Simulation summary

Compound & Symmetry & System & Method & Average DOS within approximately ±0.4 eV of the Fermi level [states/eV per atom] \\
\hline
Au8In2Bi & P-1 & +1.6% equibiaxial strain in (100) & r2SCAN meta-GGA & 0.311 \\